Pt2TiS2Se4 (P3m1), on the lattice of ZrPt2S2Se4 by vdW-DF3-opt1 => density of states N(E) averaged over approximately E_F ± 0.2 eV 0.286 states/eV per atom